DFT results

Formula  Symmetry  Theory  Remark  Result
Ga2MnBr4Cl4  C2/m, #12  r2SCAN+U+rVV10  -  mean spins with what they induce (Mn) 5 μB
Mn2Cu2O7  Fdd2, #43  DFT-r2SCAN  -  mean spins with what they induce (Cu) 0.73 μB; mean spins with what they induce (Mn) 1.73 μB
CrTlP2O7  P21/c, #14  r2SCAN+U  -  mean spins with what they induce (Cr) 3 μB
RhMn3Sc2  P63/mmc, #194  DFT-r2SCAN  -  mean spins with what they induce (Mn) 2.88 μB
Rb2VO(P2O7)  P212121  r2SCAN+U  -  mean spins with what they induce (V) 1 μB
MoSn3F9  Cc, #9  r2SCAN+U  -  mean spins with what they induce (Mo) 3 μB
MnOHCl  Pnma, #62  r2SCAN+U+rVV10  -  mean spins with what they induce (Mn) 5 μB
ferrous titanate  Cc, #9  r2SCAN+U  -  mean spins with what they induce (Fe) 4 μB
CdCoF6  R-3  r2SCAN+U  -  mean spins with what they induce (Co) 1 μB
C14H14CoN8O2  P21/c, #14  r2SCAN+rVV10  -  mean spins with what they induce (Co) 3 μB
Mn2NaRb3Br9  P-3m1, #164  DFT-r2SCAN  -  mean spins with what they induce (Mn) 4.49 μB
Na3CrP2O8  C2/m, #12  r2SCAN+U  -  mean spins with what they induce (Cr) 3 μB
spinel CdCr2Se4  Fd-3m  DFT-r2SCAN  -  mean spins with what they induce (Cr) 3 μB
CoRhSb2  Pmma  DFT-r2SCAN  With all its spins parallel, the crystal lies 22 meV per spin above this order in r2SCAN, which is far less than in the model. So its spins don't follow the model, and none of these values can be relied on  mean spins with what they induce (Co) 0.77 μB
MnNaCs2F6  I4/mmm, #139  r2SCAN+U  -  mean spins with what they induce (Mn) 4 μB
A-site-ordered perovskite Fe4Cu3GdO12  -  DFT-r2SCAN  -  mean spins with what they induce (Gd) 6.98 μB; mean spins with what they induce (Fe) 4.65 μB
Co2AgRbCl6  C2/c, #15  r2SCAN+U+rVV10  -  mean spins with what they induce (Co) 3 μB
NiVO4  Imma  r2SCAN+U  -  mean spins with what they induce (Ni) 1 μB
TaScMn2O6  P21/c, #14  r2SCAN+U  -  mean spins with what they induce (Mn) 5 μB
CoLi3Na3Br8  R-3m, #166  r2SCAN+U+rVV10  -  mean spins with what they induce (Co) 3 μB
GdO2H2Cl  P21/m, #11  DFT-r2SCAN  -  mean spins with what they induce (Gd) 7 μB
MnSr2BaS4  Cmcm, #63  DFT-r2SCAN  -  mean spins with what they induce (Mn) 4.93 μB
Ag3FeF8  P1  r2SCAN+U  -  mean spins with what they induce (Fe) 5 μB
MoV2K3O8  P-3m1, #164  r2SCAN+U  -  mean spins with what they induce (Mo) 3 μB